Simulation summary

| formula | system | method | remark | lasting energy change (of the relaxed slab and whatever left it, at rest, over the untouched slab and the free projectile) [eV] |
|---|---|---|---|---|
| bare amorphous Al₂O₃ | one impact of a neutral 15 eV Ar atom, normally incident, offset 0.1 Å from the centre of the widest interatomic gap at the top, straight-line path 0.60 Å from the O 1.6 Å below the top and 1.78 Å from the Al 1.7 Å below the top, Ts = 0 K | PBEsol on r²SCAN geometries | not checked against measurements; one trajectory, not a mean; a learned potential made the glass; too near zero to tell its sign | -0.02 |